Formula & Space group & Case & Theory & Result \\
\hline
MgZn$_6$O$_7$ & C2/m & - & MACE-MPA-0+D3(BJ) (machine-learned potential) & Voigt–Reuss–Hill shear modulus 75.91 GPa; VRH Young's modulus 200.7 GPa; polycrystalline Poisson's ratio ν (Hill average) 0.322; isotropic aggregate V$_P$ 6.750 km/s; transverse acoustic velocity v$_T$ in polycrystalline form 3.458 km/s; Debye temperature derived from elastic moduli 537.5 K \\
ordered Cd$_{0.5}$Zn$_{0.5}$S & R3m & -2.4% axial strain along [0001] at fixed cross-section & DFT-r2SCAN & hole effective mass m$_h$* harmonically averaged over directions 0.400 m_0; E$_{strain}$ 5.655 meV atom⁻¹; longitudinal stress in uniaxial tension (+) or compression (−) -3.068 GPa \\